Calculated properties

crystal  symmetry  method  result
Ba2HgTeO6  Fm-3m  r²SCAN+rVV10  formation enthalpy -2.00 eV per atom
Ac3SbO3  Pnma  r²SCAN  shear elastic modulus 32 GPa; elastic modulus 85 GPa